Computed values

According to r²SCAN, δ′-LiAl3 (Pm-3m, #221) has a bulk modulus B of 70 GPa.

According to r²SCAN, ThCo2B6 (Immm, #71) has a bulk modulus B of 242 GPa.

At the r2SCAN+rVV10 level, Li6ZnTe4 (P63mc, #186) shows a bulk modulus B of 25 GPa.

At the r²SCAN level, PbGeTeO6 (P312, #149) shows a bulk modulus B of 116 GPa.

According to GGA-PBEsol, LiMg4InSn (P4/mmm, #123) has a bulk modulus B of 40 GPa.

At the r²SCAN level, SrNiSi3 (I4mm, #107) shows a bulk modulus B of 97 GPa.

At the r²SCAN level, Hf2Pd2GaBi (P-4m2, #115) shows a bulk modulus B of 129 GPa.

According to r²SCAN, La2ThO5 (R-3m, #166) has a bulk modulus B of 140 GPa.

At the r²SCAN level, CaNi4B4 (P42/nmc, #137) shows a bulk modulus B of 202 GPa.

According to r²SCAN, half-Heusler LiMgBi (F-43m) has a bulk modulus B of 34 GPa.

At the r²SCAN level, Mn4AlB4 (Immm, #71) shows a bulk modulus B of 156 GPa.

At the r²SCAN level, CaPdGa (Pnma, #62) shows a bulk modulus B of 74 GPa.

At the r²SCAN level, CaCu4P2 (P42/mnm, #136) shows a bulk modulus B of 115 GPa.

At the r²SCAN level, rhombohedral cadmium uranate shows a bulk modulus B of 169 GPa.

At the r2SCAN+rVV10 level, PbSn4SiO4(PO4)2 (Cc) shows a bulk modulus B of 20 GPa.

According to r²SCAN, β-Na2ThF6 has a bulk modulus B of 58 GPa.